Simulation summary

r2SCAN run on EuIrGe2 (Cmcm), 151Eu Mössbauer spectrum finished: isomer shift (IS) at the Eu site relative to EuF3 = -9.1 mm/s, Eu quadrupole coupling constant = 6.35 mm/s, electric field gradient (EFG) Vzz at europium nuclei = 5.05 ×10²¹ V/m², (Vxx − Vyy)/Vzz at the Eu site = 0.17
r2SCAN run on Ba2EuTaO6 (R-3), 151Eu Mössbauer spectrum finished: isomer shift (IS) at the Eu site relative to EuF3 = 2.7 mm/s
r2SCAN run on V2EuCeO8 (I-4m2, #119), 151Eu Mössbauer effect finished: isomer shift (IS) at the Eu site relative to EuF3 = -4.5 mm/s
r2SCAN run on EuLiB3S6 (Cc, #9), 151Eu Mössbauer effect finished: isomer shift (IS) at the Eu site relative to EuF3 = -13.1 mm/s, Eu quadrupole coupling constant = -7.09 mm/s, electric field gradient (EFG) Vzz at europium nuclei = -5.64 ×10²¹ V/m², (Vxx − Vyy)/Vzz at the Eu site = 0.87
r2SCAN+rVV10 run on EuTl2Cl8 (P2/c, #13), 151Eu Mössbauer effect finished: isomer shift (IS) at the Eu site relative to EuF3 = -9.6 mm/s, Eu quadrupole coupling constant = -5.31 mm/s, electric field gradient (EFG) Vzz at europium nuclei = -4.23 ×10²¹ V/m², (Vxx − Vyy)/Vzz at the Eu site = 0.64
r2SCAN+rVV10 run on Eu3CdO (Pm-3m), 151Eu Mössbauer spectrum finished: isomer shift (IS) at the Eu site relative to EuF3 = -7.2 mm/s, Eu quadrupole coupling constant = -25.40 mm/s, electric field gradient (EFG) Vzz at europium nuclei = -20.2 ×10²¹ V/m², (Vxx − Vyy)/Vzz at the Eu site = 0.00
r2SCAN run on In4IrEu (Pmma, #51), 151Eu Mössbauer effect finished: isomer shift (IS) at the Eu site relative to EuF3 = -9.7 mm/s, Eu quadrupole coupling constant = -12.25 mm/s, electric field gradient (EFG) Vzz at europium nuclei = -9.74 ×10²¹ V/m², (Vxx − Vyy)/Vzz at the Eu site = 0.89
r2SCAN run on CdEuP2O7 (P-1, #2), 151Eu Mössbauer effect finished: isomer shift (IS) at the Eu site relative to EuF3 = -13.8 mm/s, Eu quadrupole coupling constant = -11.69 mm/s, electric field gradient (EFG) Vzz at europium nuclei = -9.30 ×10²¹ V/m², (Vxx − Vyy)/Vzz at the Eu site = 0.80
r2SCAN run on In4PtEu (Cmcm, #63), 151Eu Mössbauer effect finished: isomer shift (IS) at the Eu site relative to EuF3 = -10.4 mm/s, Eu quadrupole coupling constant = 12.72 mm/s, electric field gradient (EFG) Vzz at europium nuclei = 10.1 ×10²¹ V/m², (Vxx − Vyy)/Vzz at the Eu site = 0.02
r2SCAN+rVV10 run on Na3SrEu2BiSb2 (Amm2), 151Eu Mössbauer spectrum finished: isomer shift (IS) at the Eu site relative to EuF3 = -11.7 mm/s, Eu quadrupole coupling constant = 13.81 mm/s, electric field gradient (EFG) Vzz at europium nuclei = 11.0 ×10²¹ V/m², (Vxx − Vyy)/Vzz at the Eu site = 0.05
r2SCAN run on Al3EuCeO7 (Cmm2, #35), 151Eu Mössbauer effect finished: isomer shift (IS) at the Eu site relative to EuF3 = -12.9 mm/s, Eu quadrupole coupling constant = -18.70 mm/s, electric field gradient (EFG) Vzz at europium nuclei = -14.9 ×10²¹ V/m², (Vxx − Vyy)/Vzz at the Eu site = 0.05
r2SCAN run on Eu(CH3ON)2(HCO2)3 (C2, #5), 151Eu Mössbauer effect finished: isomer shift (IS) at the Eu site relative to EuF3 = 0.8 mm/s
r2SCAN+rVV10 run on K2EuCuCl6 (I4/mmm), 151Eu Mössbauer spectrum finished: isomer shift (IS) at the Eu site relative to EuF3 = -5.5 mm/s
r2SCAN run on EuBS3O12 (C2/c, #15), 151Eu Mössbauer effect finished: isomer shift (IS) at the Eu site relative to EuF3 = 0.1 mm/s
r2SCAN run on Pb3Pt2PdEu2La (Amm2, #38), 151Eu Mössbauer effect finished: isomer shift (IS) at the Eu site relative to EuF3 = -7.8 mm/s, Eu quadrupole coupling constant = 6.02 mm/s, electric field gradient (EFG) Vzz at europium nuclei = 4.79 ×10²¹ V/m², (Vxx − Vyy)/Vzz at the Eu site = 0.07
r2SCAN+rVV10 run on Eu2Sr2SbAsO (I4mm, #107), 151Eu Mössbauer effect finished: isomer shift (IS) at the Eu site relative to EuF3 = -8.9 mm/s, Eu quadrupole coupling constant = -31.96 mm/s, electric field gradient (EFG) Vzz at europium nuclei = -25.4 ×10²¹ V/m², (Vxx − Vyy)/Vzz at the Eu site = 0.16
r2SCAN run on Co4EuCeSi4 (P4/mmm, #123), 151Eu Mössbauer effect finished: isomer shift (IS) at the Eu site relative to EuF3 = -5.1 mm/s, Eu quadrupole coupling constant = -10.00 mm/s, electric field gradient (EFG) Vzz at europium nuclei = -7.95 ×10²¹ V/m², (Vxx − Vyy)/Vzz at the Eu site = 0.00
r2SCAN run on EuSr2SbO6 (P21/c, #14), 151Eu Mössbauer effect finished: isomer shift (IS) at the Eu site relative to EuF3 = 2.6 mm/s
r2SCAN run on EuAu5 (P6/mmm), 151Eu Mössbauer spectrum finished: isomer shift (IS) at the Eu site relative to EuF3 = -10.4 mm/s, Eu quadrupole coupling constant = 15.04 mm/s, electric field gradient (EFG) Vzz at europium nuclei = 12.0 ×10²¹ V/m², (Vxx − Vyy)/Vzz at the Eu site = 0.00
r2SCAN run on EuRb2P4O12 (I-4, #82), 151Eu Mössbauer effect finished: isomer shift (IS) at the Eu site relative to EuF3 = -15.1 mm/s, Eu quadrupole coupling constant = -3.10 mm/s, electric field gradient (EFG) Vzz at europium nuclei = -2.47 ×10²¹ V/m², (Vxx − Vyy)/Vzz at the Eu site = 0.00
r2SCAN run on PaEuBa2O6 (P21/c, #14), 151Eu Mössbauer effect finished: isomer shift (IS) at the Eu site relative to EuF3 = 2.1 mm/s
r2SCAN run on PbTlCd2Eu4 (P4/mmm, #123), 151Eu Mössbauer effect finished: isomer shift (IS) at the Eu site relative to EuF3 = -8.6 mm/s, Eu quadrupole coupling constant = 1.91 mm/s, electric field gradient (EFG) Vzz at europium nuclei = 1.52 ×10²¹ V/m², (Vxx − Vyy)/Vzz at the Eu site = 0.41
r2SCAN+rVV10 run on Mn2EuO8 (P-3m1, #164), 151Eu Mössbauer effect finished: isomer shift (IS) at the Eu site relative to EuF3 = -3.7 mm/s
r2SCAN+rVV10 run on Cs2LiEuBr6 (Fm-3m), 151Eu Mössbauer spectrum finished: isomer shift (IS) at the Eu site relative to EuF3 = -1.2 mm/s
r2SCAN run on ReEu2CaO6 (P21/c, #14), 151Eu Mössbauer effect finished: isomer shift (IS) at the Eu site relative to EuF3 = -7.4 mm/s
r2SCAN run on Ga8Ir2Eu (Pbam, #55), 151Eu Mössbauer effect finished: isomer shift (IS) at the Eu site relative to EuF3 = -10.5 mm/s, Eu quadrupole coupling constant = -10.32 mm/s, electric field gradient (EFG) Vzz at europium nuclei = -8.21 ×10²¹ V/m², (Vxx − Vyy)/Vzz at the Eu site = 0.36
r2SCAN run on Sr2EuAs2O8 (R-3m, #166), 151Eu Mössbauer effect finished: isomer shift (IS) at the Eu site relative to EuF3 = -15.1 mm/s, Eu quadrupole coupling constant = -31.50 mm/s, electric field gradient (EFG) Vzz at europium nuclei = -25.1 ×10²¹ V/m², (Vxx − Vyy)/Vzz at the Eu site = 0.00
r2SCAN+rVV10 run on AuEuSb (P63/mmc, #194), 151Eu Mössbauer effect finished: isomer shift (IS) at the Eu site relative to EuF3 = -11.6 mm/s, Eu quadrupole coupling constant = 1.05 mm/s, electric field gradient (EFG) Vzz at europium nuclei = 0.84 ×10²¹ V/m², (Vxx − Vyy)/Vzz at the Eu site = 0.00
r2SCAN run on Pd2EuLa (Amm2, #38), 151Eu Mössbauer effect finished: isomer shift (IS) at the Eu site relative to EuF3 = -4.7 mm/s, Eu quadrupole coupling constant = -0.78 mm/s, electric field gradient (EFG) Vzz at europium nuclei = -0.62 ×10²¹ V/m², (Vxx − Vyy)/Vzz at the Eu site = 0.29
r2SCAN run on PdEuGe3 (I4mm, #107), 151Eu Mössbauer effect finished: isomer shift (IS) at the Eu site relative to EuF3 = -10.9 mm/s, Eu quadrupole coupling constant = 2.05 mm/s, electric field gradient (EFG) Vzz at europium nuclei = 1.63 ×10²¹ V/m², (Vxx − Vyy)/Vzz at the Eu site = 0.00